{"compound": "a Si vacancy near the interface of Si4O5N2 on Si(001)", "system": "5.0 Å into the Si from interface 2, at a site bonded to 4 Si", "method": "HSE06", "remark": "one site in one model; one charge is only metastable; a nearby site is lower; a lower state of another sort isn't counted; this method missed its lab check", "(+1/0) charge transition level above the VBM of amorphous Si₄O₅N₂ [eV]": 2.00, "conduction band minimum of amorphous Si₄O₅N₂ minus the (+1/0) charge transition level [eV]": 4.01}